Computed values

| compound | space group | theory | result |
|---|---|---|---|
| Ba3GdScS6 | No. 167 | r2SCAN+rVV10 | volume 26.5 Å³/atom |
| YPd2In7 | I4/mmm | r2SCAN meta-GGA | CIE 1976 lightness 86; colour parameter a* -1; CIELAB b* 3; CIELAB chroma C* 3 |